Calculated properties

1. YAgSe2 in P-3m1, (11-20) surface, 16.1 Å film: HSE06 electron affinity 3.48 eV
2. Rb3BAs2 in C2/c, (110) surface, 6.5 Å film: r²SCAN electron affinity 1.25 eV